Compound & Space group & System & Theory & Remark & Result \\
\hline
tetragonal SrMo$_{2}$O$_{7}$ & #127 & - & r2SCAN & - & V/N 16.7 Å^3/atom \\
rhombohedral CrGeV$_{2}$O$_{6}$ & #146 & - & r2SCAN+rVV10 & the magnetic order is undecided & total magnetic moment per atom 0.00 Bohr magnetons per atom \\
BaFeZnAs2 & P4/nmm & - & r2SCAN & - & bulk modulus 58 GPa \\
CuZr2S4 & Fd-3m & - & r2SCAN & - & V/N 20.1 Å^3/atom \\
tetragonal Ni$_{2}$Pd$_{9}$InSe$_{2}$ & #123 & double counting: fixed, bands: r2scan, kelvin: 600 & r2SCAN+DMFT at 600 K with a fixed double counting & - & magnetic-ion PDOS normalized to the total DOS at the poorer DMFT gap edge (0 when the gap is absent or determined by a wide band) 0.00 % \\
Ti15MnC15H & R-3m & - & r2SCAN & - & density 4.92 g/cm3; decomposition energy ΔE$_{d}$ (compound minus competing phases) 35 meV atom⁻¹; cohesive energy per atom 6.83 eV per atom; electronic DOS g(E$_{F}$) 0.24 per eV per atom \\
rhombohedral MnCuP & #166 & - & HSE06 & - & calculated E$_{g}$^dir 1.40 eV \\
LiMnTe2 & Pbcn & - & r2SCAN & - & site magnetic moment (max.) 4.17 μ_B; magnetic polarization J 0.50 T; magnitude of the spin polarisation P at the Fermi energy 93 %; energy by which FM order is favored over the best competing order 78 meV per magnetic atom \\